Calculated properties

Crystal; System; Functional; Remark; Result
SnGeSeTe monolayer of the SnS structure type whose top side carries Ge and Se and whose bottom side carries Sn and Te; in a form that is relaxed from a start with the two planes slid opposite ways, and the metals close together between the chalcogens, on the polar form's lattice; GGA-PBEsol; "not checked against measurements; the gap closes away from the polar form, so it's sensitive to the k-mesh"; E_tot w.r.t. the polar form -66.27 meV per 4-atom cell
single layer PbGeTe2 of SnS type (upper: Ge and Te, lower: Pb and Te); displacement rotated to the zigzag direction, cell fixed to the polar phase; LDA; not checked against measurements; E_tot w.r.t. the polar form 24.93 meV per 4-atom cell
SnSiSSe monolayer of the SnS structure type whose top side carries Si and S and whose bottom side carries Sn and Se; zero polar displacement, variable-cell relaxed; LDA; "not checked against measurements; the gap closes away from the polar form, so it's sensitive to the k-mesh"; E_tot w.r.t. the polar form 242.42 meV per 4-atom cell
PbSnSSe monolayer of the SnS structure type whose top side carries Sn and Se and whose bottom side carries Pb and S; lowest form kept from a search in a 2×2 cell, on the polar form's lattice, space group Pm; r2SCAN+rVV10; "not checked against measurements; only roughly relaxed, and may have returned to the polar or another known form"; "E_tot w.r.t. the polar form 0.00 meV per 4-atom cell; magnitude of the electrostatic potential step across it 0.79 V; thickness measured from the bottom atomic plane to the top atomic plane 2.85 Å"
SnGeSSe monolayer of the SnS structure type whose top side carries Ge and Se and whose bottom side carries Sn and S; in a form that is relaxed from a start with the two planes slid opposite ways, and the metals close together between the chalcogens, on the polar form's lattice; r2SCAN+rVV10; not checked against measurements; E_tot w.r.t. the polar form 96.81 meV per 4-atom cell
2D GeSe (monolayer, SnS prototype); at -4% biaxial strain, in a form that is relaxed from a start with the two planes slid opposite ways, and the metals close together between the chalcogens, on the polar form's lattice; GGA-PBEsol; not checked against measurements; E_tot w.r.t. the polar form 37.71 meV per 4-atom cell
single layer SnSiTe2 of SnS type (upper: Si and Te, lower: Sn and Te); zero polar displacement, variable-cell relaxed; LDA; not checked against measurements; E_tot w.r.t. the polar form 46.65 meV per 4-atom cell